Computed values

We ran r²SCAN+U on alpha-Co2P2O7 (P21/c) and found that its rms displacement along one axis at 298 K (Co) is 0.078 Å, its rms displacement along one axis at 298 K (P) is 0.066 Å and its rms displacement along one axis at 298 K (O) is 0.090 Å.

When Ba2TeF2 (I4/mmm) (at 600 K) is calculated with r²SCAN+rVV10, the lattice thermal conductivity within one 100 nm grain (a) is 1.8 W/(m K), the lattice thermal conductivity within one 100 nm grain (b) is 1.8 W/(m K) and the lattice thermal conductivity within one 100 nm grain (c) is 0.94 W/(m K).

When As2Ba2MnO2Zn2 (I4/mmm, No. 139) is calculated with r2SCAN, the highest phonon frequency is 444 cm-1, the mean phonon frequency is 169 cm-1, the Debye temperature of the mean phonon frequency is 325 K, the widest phonon gap is 0 cm-1, the zero point energy is 31.5 meV/atom and the isochoric specific heat at 298 K is 0.327 J/(g K).

When n-type conduction in Ba3S5Si (I4/mcm, No. 140) is calculated with HSE06+SOC, the highest power factor over relaxation time (300 K) is 8.4 ×10¹⁰ W/(m K² s), the highest power factor over relaxation time (600 K) is 22 ×10¹⁰ W/(m K² s) and the highest power factor over relaxation time (900 K) is 33 ×10¹⁰ W/(m K² s).